formula & space group & method & calculated band gap [eV] \\
\hline
Y₃Ru₂In & P4/mmm & r²SCAN+SOC & 0.0 \\
Na₃Au₃H₄F₂ & Cm & hybrid DFT (HSE06) & 2.9 \\